First-principles data

According to DD-r²SCAN + one-dimensional multiphonon theory with HSE06 coupling, the Li-F pair (Li_Zn–F_i) in InGaZnO4 in P2/m, monoclinic (with its cations ordered, net spin 1 μB at charge -1 and 0 μB at charge -2) (remark: the pair isn't bound at some charges; such values missed their lab check badly, and real capture can be far faster) has a direct multiphonon electron capture cross-section at 300 K, charge state -1 of 2.8e-17 cm².